First-principles data

With HSE, we obtain for Hf2Zr7TiZn10 (I4mm, no. 107) (remark: doubtful: it includes the strain energy of another functional's geometry) an excess enthalpy over a mechanical mixture of P4/mmm HfZr4Zn5 and P4/mmm HfTi4Zn5 of 5.135 meV per atom.